Calculated properties

Q: What does PBE0-D3(BJ)//ωB97X-D3(BJ) give for the pre-reactive complex for the protonolysis reaction Pt(OH)Cl(CO)2 + H2O → Pt(OH)2(CO)2 + HCl in the gas phase (singlet) (remark: not checked against measurements)?
A: The enthalpy at 298 K relative to the separated reactants is -30.5 kJ/mol.